DFT results

## rhombohedral Ba$_{3}$Ir$_{2}$O$_{9}$ in R$\bar{3}$c, No. 167, temperature: 100, grain: 150
Boltzmann equation in r2SCAN results
mean relative phonon linewidth at 100 K (BTE, r2SCAN): 0.55 %
proportion of κ$_{L}$ due to wave-like phonon tunnelling at 100 K (Boltzmann equation, r2SCAN): 1.87 %